First-principles data

- tetragonal (P42/nmc) Hf0.5Zr0.5O2 with Y on 12.5% of the cation sites and compensating vacancies on 3.12% of the O sites, clamped to the polar phase's (001) plane at +2% biaxial strain, in its own lowest orientation, one quasi-random Hf14Zr14Y4O62 cell: DFT (LDA) (remark: not checked against measurements; the tetragonal cell is distorted, and is tetragonal only on average) ε_∞ (mean) 5.13
- MoF6 on Si-terminated Mo5Si3(110): r2SCAN+rVV10//rev-vdW-DF2 (remark: the same calculation in rev-vdW-DF2 missed its lab check on binding energies) ΔG_ads (harmonic approximation, 200 °C, 10 Pa) -1.11 eV, ΔG_ads (harmonic approximation, 300 °C, 10 Pa) -0.88 eV, ΔG_ads (harmonic approximation, 400 °C, 10 Pa) -0.66 eV